DFT results

compound	case	method	mean distance between bonded chromium and carbon atoms [Å]	nearest O–H distance between neighboring molecules [Å]	shortest nonbonded C...C distance between molecules [Å]	nearest O–C distance between neighboring molecules [Å]	nearest Cr–C distance between neighboring molecules [Å]
solid Cr(C6H5Cl)(CO)3 (C6H5Cl has SMILES Clc1ccccc1)	molecular solid, space group P212121, 4 formula units in the primitive cell	rev-vdW-DF2	2.089	2.33	3.35	3.15	4.01